Relaxed structures from a DFT study of Be on In's site next to Mg on In's site in InP (F-43m)

They can include metastable forms and reference structures, such as a clean host or a free molecule. Learned potentials proposed many of the starting structures, and made any amorphous part.

A periodic cell (BeIn126MgP128), relaxed in r2SCAN:
256
Lattice="-11.8135 11.8135 11.8135 11.8135 -11.8135 11.8135 11.8135 11.8135 -11.8135" pbc="T T T"
P 13.265 10.348 -10.345
In 11.802 8.86 -8.86
P 13.288 7.392 -7.388
P 10.332 10.338 -7.381
In 8.827 14.777 -5.95
In 11.811 5.912 -5.91
In 17.71 5.901 -5.871
In 8.86 8.855 -5.908
In 11.804 11.819 -5.913
In 5.929 11.858 -5.926
P 7.374 10.345 -4.45
P 10.306 13.299 -4.46
P 7.399 4.412 -4.4
P 13.288 4.46 -4.433
P 4.433 7.37 -4.423
P 10.336 7.39 -4.43
P 4.435 13.292 -4.433
P 19.127 4.396 -4.338
In 14.719 5.99 -2.965
In 5.914 8.862 -2.958
In 11.787 8.894 -2.955
In 2.962 11.809 -2.956
In 8.843 11.827 -2.967
In 5.907 14.781 -2.959
In 5.912 2.947 -2.93
In 11.922 2.946 -2.877
In 8.887 5.9 -2.939
In 17.511 3.072 -2.803
P 1.472 1.478 -1.473
P 7.396 1.48 -1.458
P 4.427 4.437 -1.472
P 10.373 4.432 -1.472
P 7.392 7.383 -1.482
P 13.253 7.446 -1.475
P 4.426 10.324 -1.478
P 10.313 10.363 -1.478
P 1.489 13.291 -1.483
P 7.365 13.29 -1.481
P 4.438 16.258 -1.477
P 1.485 19.184 -1.47
P 15.984 4.507 -1.386
P 13.521 1.684 -1.322
P 18.411 1.789 -0.759
In 11.922 0.137 -0.056
Be 14.887 3.085 -0.14
In -0.021 0.05 0.023
In 5.913 -0.002 0
In 2.948 2.966 0.005
In 8.885 2.968 -0.004
In 11.932 5.829 0.01
In 5.912 5.915 0
In 17.626 5.924 -0.027
In 8.893 8.832 0
In 2.94 8.85 -0.001
In 0.004 11.818 -0.004
In 5.912 11.795 0
In 2.971 14.764 -0.003
In 8.838 14.764 -0.002
In 0.012 17.693 0.002
In 20.499 3.039 0.123
P 16.641 1.923 0.746
P 13.534 4.259 1.276
P 7.394 -1.476 1.478
P 4.426 1.476 1.465
P 10.367 1.487 1.463
P 22.079 1.503 1.465
P 1.456 4.436 1.473
P 7.393 4.436 1.469
P 10.397 7.341 1.451
P -1.452 7.442 1.475
P 4.425 7.385 1.478
P 7.397 10.314 1.472
P 1.496 10.359 1.474
P -1.467 13.293 1.478
P 4.447 13.287 1.475
P 10.318 13.296 1.481
P 1.496 16.233 1.481
P -1.459 19.159 1.483
In 11.926 2.997 2.814
In 17.725 3.029 2.804
In 2.94 0.01 2.942
In 8.885 0.011 2.931
In -0.039 2.963 2.938
In 5.912 2.952 2.932
In 8.899 5.898 2.932
In 14.754 5.856 2.862
In 11.819 8.85 2.944
In 5.911 -2.95 2.958
In 20.65 -0.021 2.952
In 2.938 5.915 2.953
In -2.909 6.039 3.02
In 0.023 8.898 2.96
In 5.905 8.862 2.955
In -2.947 11.823 2.962
In 2.967 11.826 2.963
In 8.852 11.807 2.951
In 0.017 14.759 2.961
In 5.901 14.783 2.952
In -2.944 17.689 2.962
In 2.958 17.726 2.96
In 14.665 -0.203 3.051
P 7.375 -4.434 4.45
P 4.428 -1.459 4.413
P 10.351 -1.476 4.416
P 16.309 -1.515 4.428
P 1.451 1.483 4.408
P 7.398 1.481 4.406
P 13.342 1.498 4.373
P 19.154 1.516 4.352
P 4.421 4.417 4.404
P 10.411 4.409 4.366
P 16.254 4.426 4.377
P -1.481 4.459 4.432
P 1.48 7.403 4.44
P 7.387 7.358 4.407
P 13.311 7.358 4.388
P 4.437 10.341 4.445
P 10.329 10.328 4.43
P -1.466 10.357 4.442
P 1.492 13.294 4.444
P 7.374 13.291 4.426
P -1.466 16.228 4.438
P 4.432 16.25 4.44
P -4.438 7.457 4.474
P -4.411 13.298 4.455
P -4.417 19.137 4.47
In 11.795 -5.901 5.918
In 14.77 -2.974 5.913
In 2.949 -2.932 5.893
In 8.862 -2.946 5.904
In 5.912 0.014 5.887
In 11.841 0.002 5.877
In 2.94 2.949 5.884
In 8.905 2.955 5.852
In 14.812 2.967 5.886
In 0.002 5.92 5.913
In 5.909 5.875 5.881
In 11.83 5.906 5.876
In 17.717 5.906 5.875
In 8.855 8.826 5.882
In 14.765 8.846 5.882
In -2.947 8.906 5.941
In 2.95 8.88 5.934
In -5.902 11.828 5.924
In 0.012 11.823 5.928
In 11.81 11.803 5.901
In 5.874 11.864 5.916
In -2.917 14.757 5.946
In 2.955 14.78 5.932
In 8.782 14.785 5.936
In -5.903 17.679 5.937
P 7.409 4.41 7.347
P 13.257 -7.386 7.406
P 4.424 -4.393 7.373
P 10.317 -4.432 7.395
P 1.47 -1.462 7.377
P 7.388 -1.457 7.368
P 13.298 -1.479 7.372
P 4.426 1.482 7.363
P 10.367 1.482 7.352
P -4.437 4.44 7.369
P 1.466 4.416 7.37
P 13.307 4.429 7.359
P 4.423 7.337 7.35
P -1.473 7.402 7.391
P 10.34 7.371 7.372
P 7.311 10.289 7.366
P 13.282 10.325 7.381
P -4.419 10.375 7.418
P 1.493 10.373 7.416
P -7.389 13.296 7.401
P -1.416 13.313 7.435
P 4.425 13.314 7.426
P 10.308 13.312 7.401
In 9.054 11.529 8.651
In 8.876 0.011 8.838
In -0.024 2.948 8.841
In 5.917 2.949 8.835
In 11.837 2.952 8.843
In -2.957 5.916 8.849
In 2.945 5.88 8.847
In 8.866 5.882 8.846
In 14.777 5.908 8.845
In 11.785 -8.845 8.916
In 8.823 -5.9 8.877
In 14.751 -5.906 8.871
In 11.805 -2.951 8.857
In 5.905 -2.927 8.85
In 2.949 0.012 8.85
In 5.85 8.789 8.879
In 11.828 8.828 8.858
In -5.9 8.866 8.855
In 0.011 8.878 8.863
In -2.916 11.837 8.884
In 2.939 11.869 8.942
P 7.348 -4.416 10.34
P 13.26 -4.442 10.343
P 4.427 -1.453 10.331
P 10.334 -1.468 10.33
P 1.462 1.483 10.326
P 7.393 1.48 10.321
P -1.503 4.415 10.326
P 4.429 4.41 10.324
P 10.35 4.416 10.325
P 1.438 7.328 10.32
P 7.383 7.344 10.328
P -4.409 7.409 10.338
P 4.368 10.248 10.292
P -7.385 10.335 10.337
P 10.241 -7.422 10.373
P 10.339 10.293 10.4
P -1.407 10.39 10.361
In 11.763 -5.923 11.816
In 2.94 -2.922 11.811
In 8.841 -2.943 11.808
In -0.013 0.014 11.811
In 5.908 0.013 11.809
In 2.943 2.947 11.812
In 8.869 2.946 11.809
In -5.898 5.933 11.809
In -0.024 5.872 11.811
In 5.903 5.872 11.813
In 2.951 8.775 11.76
In -8.868 8.872 11.818
In -2.916 8.898 11.804
In 8.824 8.793 11.86
Mg 5.759 11.43 11.931
P 1.481 10.312 13.215
P 4.411 -4.378 13.299
P 1.462 -1.451 13.296
P 7.383 -1.455 13.293
P 4.428 1.483 13.297
P -4.433 4.444 13.289
P 1.458 4.413 13.301
P 7.386 4.411 13.294
P 4.424 7.345 13.293
P -7.386 7.395 13.291
P -1.478 7.377 13.285
P 7.401 10.259 13.343
P 7.398 -7.147 13.369
In 5.897 -2.924 14.77
In 2.944 0.012 14.775
In 5.912 2.944 14.786
In -0.033 2.955 14.785
In -2.963 5.915 14.778
In 2.947 5.88 14.773
In 5.956 8.767 14.771
In 0.001 8.851 14.753
P 1.474 7.376 16.242
P 4.425 -1.451 16.258
P 1.458 1.488 16.26
P -1.511 4.427 16.277
P 4.42 4.413 16.263
In 2.936 2.952 17.749
P 4.436 -4.427 19.184
In 2.949 -0.007 20.675

A periodic cell (BeIn126MgP128), relaxed in HSE06:
256
Lattice="-11.8044 11.8044 11.8044 11.8044 -11.8044 11.8044 11.8044 11.8044 -11.8044" pbc="T T T"
In 11.813 8.868 -8.862
In 8.839 11.903 -8.761
P 7.381 7.388 -7.38
P 13.275 7.381 -7.377
P 10.334 10.354 -7.386
In 8.838 14.654 -6.021
In 5.903 5.91 -5.904
In 8.858 8.873 -5.913
P 7.374 4.429 -4.427
P 4.419 7.369 -4.419
P 10.326 7.389 -4.438
P 7.364 10.321 -4.423
In 8.854 5.91 -2.96
In 14.732 5.91 -2.977
In 11.806 8.884 -2.987
In 8.852 11.808 -2.973
In 5.925 14.753 -2.989
In 17.738 2.95 -2.913
In 5.895 2.954 -2.944
In 2.951 5.888 -2.937
In 5.896 8.843 -2.944
In 2.926 11.794 -2.927
In 2.946 17.717 -2.946
P 1.48 1.509 -1.459
P 4.423 4.421 -1.454
P 10.327 4.431 -1.484
P 16.192 4.424 -1.506
P 7.381 7.377 -1.474
P 13.269 7.398 -1.498
P 4.418 10.318 -1.468
P 10.328 10.339 -1.491
P 1.462 13.28 -1.461
P 7.379 13.28 -1.489
P 4.443 16.227 -1.502
P 1.479 19.2 -1.469
P 19.239 1.495 -1.412
P 1.466 7.329 -1.435
In 17.615 5.951 -0.053
In 17.722 0.015 0.015
In 8.855 2.95 -0.01
In 2.933 2.958 0.038
In 14.733 2.953 -0.009
In 5.907 5.899 -0.002
In 11.8 5.916 -0.015
In 2.947 8.83 0.003
In 8.856 8.861 -0.009
In -0.008 11.797 0.008
In 5.9 11.802 -0.008
In 8.844 14.748 0.005
In 2.961 14.76 -0.012
In 0.006 17.719 0.002
In 5.9 17.702 -0.007
In 0.038 5.812 0.077
P 19.02 4.465 1.426
P 1.48 -1.458 1.508
P 19.239 -1.412 1.495
P 4.445 1.472 1.471
P 10.326 1.473 1.472
P 16.194 1.465 1.464
P 7.39 4.428 1.472
P 13.265 4.433 1.469
P -1.476 7.339 1.474
P 4.416 7.354 1.484
P 10.329 7.386 1.471
P 16.191 7.404 1.475
P 1.471 10.314 1.478
P 7.375 10.327 1.472
P -1.478 13.282 1.478
P 4.426 13.279 1.469
P 1.485 16.233 1.47
P 7.373 16.229 1.473
P -1.475 19.189 1.477
P 1.402 4.274 1.609
P -1.604 2.148 2.148
In 17.738 -2.913 2.95
In 8.855 -0.009 2.949
Be 0.306 2.945 2.944
In 5.921 2.94 2.939
In 17.639 2.949 2.948
In 2.953 5.807 2.91
In 8.859 5.905 2.949
In 5.902 8.838 2.944
In -0.037 8.854 2.935
In 2.945 11.805 2.942
In 0.006 14.761 2.947
In 5.895 -2.944 2.954
In 2.933 0.038 2.957
In 14.734 -0.009 2.953
In 11.798 2.952 2.951
In 14.731 5.913 2.951
In 11.797 8.862 2.953
In 8.85 11.803 2.953
In 5.897 14.755 2.952
In 2.951 17.713 2.954
P -1.601 3.74 3.74
P 1.402 1.61 4.274
P 7.374 -4.426 4.429
P 4.423 -1.454 4.421
P 10.327 -1.484 4.431
P 16.192 -1.505 4.423
P 7.39 1.472 4.428
P 13.265 1.469 4.433
P 4.463 4.427 4.426
P 10.33 4.431 4.431
P 16.196 4.435 4.434
P -4.373 7.299 4.395
P 1.519 7.391 4.369
P 7.389 7.386 4.43
P 13.268 7.389 4.434
P -1.476 10.337 4.423
P 4.441 10.341 4.414
P 10.328 10.338 4.433
P 1.484 13.283 4.428
P 7.376 13.283 4.426
P -1.48 16.231 4.419
P 4.428 16.233 4.43
P 19.02 1.426 4.465
In 0.038 0.077 5.812
In 2.953 2.91 5.807
In 5.903 -5.903 5.91
In 8.854 -2.96 5.909
In 14.732 -2.977 5.91
In 2.951 -2.937 5.888
In 5.907 -0.001 5.899
In 11.8 -0.015 5.916
In 8.859 2.949 5.905
In 14.731 2.952 5.912
In 5.923 5.904 5.904
In 11.796 5.913 5.913
In 17.709 5.89 5.89
In -2.964 8.849 5.857
In 2.987 8.877 5.898
In 8.856 8.866 5.914
In 0.005 11.812 5.899
In 5.909 11.813 5.909
In -2.958 14.759 5.897
In 2.963 14.756 5.912
In 8.855 14.751 5.91
In -0.007 17.711 5.891
In 17.615 -0.053 5.951
In 0.299 6.146 6.145
P 1.466 -1.434 7.329
P -1.476 1.475 7.339
P -4.373 4.396 7.299
P 7.381 -7.38 7.388
P 13.275 -7.377 7.381
P 4.419 -4.419 7.369
P 10.326 -4.438 7.388
P 7.381 -1.473 7.377
P 13.27 -1.498 7.398
P 4.416 1.485 7.354
P 10.329 1.471 7.386
P 16.191 1.475 7.404
P 1.519 4.369 7.39
P 7.389 4.43 7.386
P 13.268 4.434 7.389
P -1.498 7.378 7.377
P 4.435 7.378 7.378
P 10.328 7.391 7.391
P 16.237 7.368 7.368
P -4.426 10.307 7.364
P 1.483 10.327 7.372
P 7.379 10.344 7.389
P -7.369 13.279 7.373
P -1.48 13.278 7.368
P 4.446 13.287 7.398
P 1.461 16.228 7.364
In 5.896 -2.944 8.843
In 2.947 0.004 8.829
In 5.902 2.945 8.838
In -2.964 5.858 8.849
In -2.958 11.8 8.835
In -0.008 14.756 8.846
In 11.813 -8.862 8.867
In 8.858 -5.913 8.873
In 11.806 -2.987 8.884
In 8.856 -0.009 8.861
In -0.037 2.936 8.854
In 11.797 2.954 8.862
In 2.987 5.899 8.877
In 8.856 5.914 8.866
In -5.917 8.853 8.852
In 0.011 8.872 8.872
In 5.912 8.861 8.861
In 11.781 8.883 8.883
In -8.862 11.841 8.871
In 2.961 11.808 8.859
In 8.87 11.805 8.877
P 7.364 -4.423 10.32
P 4.418 -1.467 10.317
P 10.328 -1.49 10.339
P 1.471 1.478 10.314
P 7.375 1.472 10.327
P -1.476 4.423 10.337
P 4.441 4.414 10.34
P 10.328 4.433 10.338
P -4.426 7.364 10.307
P 1.483 7.373 10.326
P 7.379 7.389 10.344
P -7.386 10.329 10.329
P -1.489 10.325 10.325
P 4.439 10.339 10.338
P -4.423 13.274 10.32
P 1.462 13.274 10.319
P 10.334 -7.385 10.354
P 10.33 10.37 10.37
Mg -11.606 11.673 11.673
In 8.852 -2.973 11.808
In 2.926 -2.927 11.794
In -0.008 0.009 11.797
In 5.9 -0.008 11.802
In 2.945 2.942 11.804
In 8.849 2.953 11.803
In 0.005 5.9 11.811
In 5.909 5.91 11.812
In -2.958 8.836 11.799
In -8.862 8.872 11.841
In 2.961 8.859 11.808
In 8.87 8.877 11.804
In -5.901 11.799 11.798
In -0.006 11.802 11.802
In 8.839 -8.761 11.902
P 1.462 -1.461 13.28
P 7.379 -1.488 13.279
P -1.478 1.478 13.282
P 4.426 1.47 13.278
P 1.484 4.428 13.283
P 7.376 4.426 13.283
P -7.369 7.373 13.279
P -1.48 7.369 13.278
P 4.446 7.399 13.286
P -4.423 10.32 13.273
P 1.462 10.319 13.274
In 8.838 -6.021 14.654
In 8.844 0.005 14.748
In 5.925 -2.989 14.753
In 2.961 -0.012 14.76
In 0.006 2.948 14.76
In 5.897 2.952 14.755
In -2.958 5.897 14.759
In 2.963 5.913 14.756
In 8.855 5.91 14.751
In -0.008 8.846 14.756
P 4.443 -1.501 16.227
P 1.485 1.47 16.233
P 7.373 1.474 16.229
P -1.48 4.42 16.23
P 4.428 4.43 16.232
P 1.461 7.364 16.227
In 2.946 -2.946 17.717
In 0.006 0.002 17.718
In 5.9 -0.006 17.702
In 2.951 2.954 17.713
In -0.007 5.892 17.711
P 1.479 -1.468 19.2
P -1.475 1.478 19.188

A periodic cell (BeIn126MgP128, charge -2), relaxed in HSE06:
256
Lattice="-11.8044 11.8044 11.8044 11.8044 -11.8044 11.8044 11.8044 11.8044 -11.8044" pbc="T T T"
P 7.379 7.377 -7.379
P 10.333 10.332 -7.395
P 7.416 13.265 -7.415
In 5.904 5.903 -5.904
In 8.863 8.863 -5.92
In 14.749 8.857 -5.924
In 5.926 11.811 -5.926
P 7.369 4.422 -4.42
P 13.278 4.44 -4.44
P 4.421 7.369 -4.421
P 10.327 7.38 -4.431
P 7.38 10.327 -4.431
P 4.439 13.28 -4.441
In 11.807 2.958 -2.958
In 8.85 5.903 -2.955
In 14.758 5.904 -2.953
In 5.902 8.851 -2.955
In 11.805 8.854 -2.954
In 2.958 11.811 -2.958
In 8.856 11.805 -2.954
In 5.902 14.76 -2.952
In 17.724 2.942 -2.939
In 2.924 17.738 -2.914
P 7.37 1.473 -1.474
P 13.281 1.478 -1.479
P 4.386 4.387 -1.459
P 10.328 4.427 -1.476
P 16.234 4.426 -1.478
P 1.473 7.373 -1.475
P 7.364 7.365 -1.472
P 13.28 7.378 -1.475
P 4.427 10.33 -1.477
P 10.327 10.325 -1.473
P 1.478 13.284 -1.479
P 7.379 13.28 -1.477
P 4.427 16.231 -1.479
In 17.73 0.002 0.001
Be 23.574 0 0
In 2.863 2.863 -0.031
In 8.846 2.948 -0.002
In 20.735 2.867 0.024
In 14.76 2.952 0.003
In -0.001 5.884 0
In 5.875 5.876 -0.004
In 11.803 5.903 0.004
In 8.846 8.845 0.002
In 2.948 8.85 -0.002
In 0.002 11.809 0
In 5.904 11.804 0.002
In 2.951 14.764 0.003
In 0.027 17.737 -0.016
In 5.87 17.732 0.005
In 2.842 20.712 0
P -1.307 1.319 1.319
P 1.302 22.303 1.299
P 7.37 -1.473 1.473
P 13.281 -1.478 1.478
P 4.408 1.471 1.471
P 10.329 1.476 1.476
P 16.236 1.475 1.475
P 1.473 4.412 1.472
P 7.372 4.423 1.477
P 13.282 4.428 1.478
P -1.474 7.374 1.475
P 4.422 7.375 1.476
P 10.328 7.377 1.48
P 1.479 10.332 1.48
P 7.378 10.329 1.478
P -1.48 13.281 1.479
P 4.428 13.281 1.478
P 1.472 16.231 1.479
In 17.723 -2.939 2.942
In 2.863 -0.031 2.863
In 8.846 -0.002 2.948
In 20.735 0.024 2.867
In -0.027 2.878 2.878
In 5.884 2.94 2.939
In 17.723 2.949 2.949
In -2.948 5.886 2.948
In 2.942 5.887 2.941
In -2.935 17.728 2.934
In 2.947 17.724 2.941
In 0.021 20.736 2.859
In 11.807 -2.958 2.958
In 14.76 0.003 2.951
In 11.801 2.958 2.957
In 8.848 5.901 2.958
In 14.752 5.909 2.964
In 5.902 8.849 2.954
In 0 8.851 2.951
In 11.803 8.854 2.969
In -2.959 11.809 2.959
In 2.962 11.802 2.962
In 8.861 11.797 2.964
In 0.003 14.759 2.952
In 5.905 14.757 2.958
P 7.369 -4.42 4.422
P 13.278 -4.44 4.44
P 4.386 -1.458 4.387
P 10.328 -1.475 4.427
P 16.234 -1.477 4.426
P 1.473 1.473 4.412
P 7.372 1.477 4.423
P 13.282 1.479 4.428
P -1.46 4.395 4.394
P 4.425 4.426 4.426
P 10.333 4.435 4.435
P 16.238 4.423 4.423
P -4.424 7.369 4.423
P 1.48 7.376 4.426
P 7.379 7.385 4.431
P 13.282 7.38 4.44
P -1.478 10.328 4.429
P 4.444 10.333 4.443
P 10.33 10.329 4.44
P -4.441 13.278 4.441
P 1.477 13.279 4.431
P 7.382 13.281 4.432
P -1.478 16.235 4.424
P 4.422 16.24 4.422
P 1.459 19.221 4.385
In 5.904 -5.904 5.903
In 8.851 -2.954 5.902
In 14.758 -2.953 5.904
In -0.001 0 5.883
In 5.875 -0.004 5.876
In 11.803 0.005 5.902
In -2.948 2.949 5.885
In 2.942 2.942 5.887
In 8.848 2.959 5.9
In 14.752 2.965 5.909
In -0.003 5.882 5.882
In 5.907 5.901 5.901
In 11.775 5.942 5.941
In 17.696 5.91 5.91
In 2.961 8.85 5.905
In 8.876 8.83 5.937
In -2.96 8.852 5.904
In 0.001 11.803 5.905
In 5.941 11.794 5.937
In -2.955 14.76 5.902
In 2.958 14.757 5.903
In 0.005 17.732 5.874
P 7.379 -7.379 7.377
P 4.421 -4.421 7.369
P 10.327 -4.431 7.38
P 1.473 -1.475 7.373
P 7.364 -1.471 7.365
P 13.28 -1.474 7.377
P -1.474 1.475 7.374
P 4.422 1.476 7.375
P 10.328 1.481 7.377
P -4.424 4.424 7.369
P 1.48 4.427 7.376
P 7.379 4.431 7.384
P 13.282 4.44 7.38
P -1.475 7.368 7.367
P 4.442 7.385 7.385
P 10.361 7.427 7.426
P 16.218 7.379 7.378
P -4.437 10.327 7.381
P 1.479 10.327 7.379
P 7.434 10.346 7.421
P 13.252 10.31 7.405
P -7.419 13.264 7.421
P -1.478 13.281 7.378
P 4.434 13.281 7.38
P 10.333 13.267 7.391
In 2.948 -0.002 8.85
In 8.847 0.003 8.844
In 5.902 2.955 8.849
In 2.961 5.905 8.849
In 8.876 5.937 8.83
In -0.001 8.847 8.847
In 8.863 -5.92 8.863
In 14.749 -5.924 8.857
In 5.902 -2.954 8.85
In 11.805 -2.954 8.854
In -0.001 2.952 8.85
In 11.803 2.969 8.854
In -2.96 5.904 8.852
In -5.934 8.862 8.862
In 5.94 8.859 8.86
Mg 11.768 8.935 8.935
In -2.96 11.804 8.854
In 2.961 11.803 8.857
In -5.924 14.749 8.856
In 8.966 11.76 8.967
P 10.333 -7.395 10.332
P 7.381 -4.43 10.327
P 4.427 -1.477 10.329
P 10.327 -1.472 10.325
P 1.479 1.48 10.331
P 7.378 1.478 10.329
P -1.478 4.429 10.328
P 4.444 4.443 10.333
P 10.33 4.44 10.329
P -4.437 7.382 10.327
P 1.479 7.379 10.327
P 7.434 7.421 10.346
P 13.253 7.405 10.311
P -7.407 10.332 10.332
P -1.477 10.326 10.326
P 4.438 10.33 10.33
P 7.393 13.277 10.328
P 10.532 10.5 10.501
In 5.926 -5.926 11.81
In 2.958 -2.957 11.811
In 8.856 -2.953 11.804
In 0.001 0 11.809
In 5.904 0.002 11.804
In -2.959 2.959 11.808
In 2.962 2.962 11.802
In 8.861 2.964 11.797
In 0.001 5.905 11.803
In 5.941 5.937 11.794
In -2.96 8.854 11.804
In 2.961 8.857 11.803
In 8.966 8.967 11.76
In -5.93 11.798 11.798
In 0 11.803 11.803
P 7.416 -7.415 13.265
P 4.439 -4.44 13.279
P 1.478 -1.479 13.283
P 7.379 -1.476 13.28
P -1.48 1.479 13.28
P 4.428 1.478 13.28
P -4.441 4.441 13.278
P 1.477 4.431 13.279
P 7.382 4.432 13.281
P -7.419 7.422 13.264
P -1.478 7.379 13.281
P 4.434 7.38 13.281
P 10.334 7.391 13.267
P 7.393 10.328 13.278
In -5.924 8.856 14.749
In 5.902 -2.952 14.759
In 2.951 0.003 14.764
In 0.003 2.951 14.758
In 5.904 2.958 14.757
In -2.955 5.902 14.76
In 2.958 5.903 14.757
P 4.427 -1.479 16.231
P 1.472 1.479 16.231
P -1.479 4.424 16.235
P 4.422 4.422 16.24
In 2.924 -2.914 17.738
In 0.026 -0.017 17.737
In 5.869 0.005 17.732
In -2.935 2.934 17.728
In 2.946 2.941 17.724
In 0.005 5.874 17.732
P 1.459 4.385 19.221
In 2.842 0 20.711
In 0.021 2.859 20.736
P 1.302 1.299 22.303
